lisitsynite (KSi2BO6) was studied in DFT (r2SCAN), where its me* along a equals 0.53 m_e, its conduction-band effective mass along b equals 0.53 m_e and its effective electron mass in the c direction equals 0.54 m_e.

Within DFT (r2SCAN), lithium ruthenium oxide (Li3Ru2O6) (C2/m) is found to have an electron effective mass at 2° from the a axis of 1.6 m_e, a conduction-band effective mass along b of 4.9 m_e and an effective electron mass at 2° to the ab-plane normal of 44 m_e.

Within DFT (r2SCAN), lithium gallium tantalum oxide (Li4GaTaO6) (C2) is found to have an electron effective mass at 11° from the a axis of 0.88 m_e, a conduction-band effective mass along b of 1.0 m_e and an effective electron mass at 11° to the ab-plane normal of 7.8 m_e.

Within DFT (r2SCAN), actinium bismuth oxide (AcBiO4) (I41/a) is found to have a mn* parallel to the (001) plane of 0.42 m_e and an effective electron mass in the c direction of 0.41 m_e.

rubidium lithium ruthenium chloride (RbLiRuCl6) (P312) was studied in r2SCAN+rVV10, where its mn* parallel to the (001) plane equals 10 m_e and its effective electron mass in the c direction equals 21 m_e.

Within r2SCAN+rVV10, CsHgAsCl6 (P312) is found to have a mn* parallel to the (001) plane of 1.3 m_e and an effective electron mass in the c direction of 1.8 m_e.

Within DFT (r2SCAN), Ba2(O2)F6 (P-1) is found to have an effective electron mass at 2° to the [110] direction of 6.4 m_e.

NdMoO4Br (P-1) was studied in DFT (r2SCAN), where its effective electron mass at 19° to the ab-plane normal equals 1.1 m_e, its effective mass of electrons (10° from the normal to the a–c plane) equals 1.6 m_e and its electron effective mass at 11° from the a axis equals 1.8 m_e.

tetragonal CsSrCl3 was studied in r2SCAN+rVV10, where its mn* parallel to the (001) plane equals 0.41 m_e and its effective electron mass in the c direction equals 0.45 m_e.

potassium calcium cadmium antimonide (KCa2Cd2Sb3) (Pnma) was studied in r2SCAN+rVV10, where its conduction-band effective mass along b equals 0.12 m_e, its effective electron mass in the c direction equals 0.45 m_e and its me* along a equals 0.90 m_e.

C12H16Cd5Cl2N28O2 (P-1) was studied in r2SCAN+rVV10, where its conduction-band effective mass at 11° to the b direction equals 1.4 m_e and its effective electron mass at 23° to the a* axis equals 2.5 m_e.

Within DFT (r2SCAN), barium copper hydride (Ba7Cu3H17) (P31c) is found to have a mn* parallel to the (001) plane of 1.7 m_e and an effective electron mass in the c direction of 0.95 m_e.